First-principles data

Crystal & System & Method & Remark & Quadrupole coupling C_Q of ¹⁷O [MHz] \\
\hline
a-InGaZnO4 at a low density of 5.53 g/cm³ & O atom (bonded to 1 In, 1 Ga and 1 Zn; to 1 In, 1 Ga and 2 Zn without the defect; 3.10 Å from the defect) at an O vacancy holding one H (charge -1; as H on metal; the missing O was bonded to 1 In and 2 Zn; nearest metals Zn at 1.2 Å, In at 1.9 Å, Zn at 2.1 Å, Ga at 3.1 Å and Zn at 3.7 Å) & HSE06 on r2SCAN geometries & such values missed their lab check; a learned potential made the glass; metals trap two of the electrons, and in HSE06 such forms are almost never as stable as charge +1; includes a lasting rearrangement of the glass & 4.17 \\